DFT results

formula & space group & theory & result \\
\hline
trigonal NbSnS₂Se₂ & P3m1, No. 156 & rev-vdW-DF2 & cell volume per atom 22.4 Å^3/atom \\
monoclinic Ho₆Tb₂Fe₅C₁₂ & C2/m, No. 12 & GGA-PBE & ΔH_f -0.21 eV/atom \\